formula & space group & functional & result \\
\hline
tetragonal Ca$_2$Pt$_3$GaGe$_4$ & P$\bar{4}$m2 & r²SCAN & mean Bader basin volume (Ca) 13.7 Å³; mean Bader basin volume (Pt) 25.1 Å³; mean Bader basin volume (Ga) 16.6 Å³; mean Bader basin volume (Ge) 17.5 Å³ \\
tetragonal NiPd$_4$ZnGa$_2$ & P4/mmm & r²SCAN & nearest neighbours (Ni–Pd) 2.62 Å; nearest neighbours (Pd–Ga) 2.62 Å; nearest neighbours (Pd–Zn) 2.63 Å \\
monoclinic LaGaSe$_3$ & C2/m & r2SCAN+rVV10 & hole mass (along b) 0.51 m_e; hole mass (at 29° from [101]) 0.97 m_e; hole mass (at 23° from [10−1]) 1.3 m_e \\
Ba2CaUS6 & P21/c & r2SCAN+rVV10 & quadrupole coupling size (Ca) 0.439 MHz; highest NQR line (Ca) 0.089 MHz; field gradient Vzz (U) 3.09 ×10²¹ V/m²; field gradient's asymmetry (U) 0.25 \\
tetragonal LaAuGa$_2$Al$_4$ & P4/mmm & r²SCAN & elastic constant (C11) 147 GPa; elastic constant (C12) 54.3 GPa; elastic constant (C13) 65.1 GPa; elastic constant (C33) 157 GPa; elastic constant (C44) 67.0 GPa; elastic constant (C66) 48.5 GPa \\
tetragonal SrPd$_4$Sn$_2$ & I4/mcm & r²SCAN & formation energy -0.68 eV per atom \\
monoclinic Mn$_3$Te$_2$Se$_2$ & C2/m & r²SCAN & sizes of spin moments (with spin-orbit coupling, Mn) 4.01 μB \\
monoclinic AgSCN & - & r²SCAN & distance to the next valence band 0.18 eV \\
orthorhombic Y$_3$PdSi$_3$ & Imm2 & r²SCAN & resistivity times mean free path along worst axis 45.2 ×10⁻¹⁶ Ω m²; spin polarisation of current 20 % \\
tetragonal La$_2$NbO$_5$ & I4/m & r²SCAN & quadrupole coupling size (Nb) 267 MHz; highest NQR line (Nb) 44.4 MHz \\
orthorhombic BiSc$_2$SbO$_8$ & Cmmm & r²SCAN & electron density of states mass 0.34 m_e; effective density of conduction states at 300 K 5.1e+18 per cm³; distance to the next conduction band 3.63 eV; hole mass 1.9 m_e; hole density of states mass 1.8 m_e; effective density of valence states at 300 K 6.1e+19 per cm³ \\
monoclinic Na$_3$Fe$_2$(PO$_4$)$_3$ & C2/c & r2SCAN+U & largest spin moment within a sphere 4.00 μB; mean spin splitting in the top 1 eV of filled states 0.020 eV; mean spin splitting in the bottom 1 eV of empty states 0.004 eV; best other order less best altermagnet 1.1 meV per magnetic atom \\